SnPtTe4, sheet, +3.6% biaxial strain in its plane | RPBE | calculated band gap: 0.20 eV
In2AlN3 in Cmc2_1, -2.4% biaxial strain in the (100) plane | revPBE+D3(BJ) | calculated band gap: 1.18 eV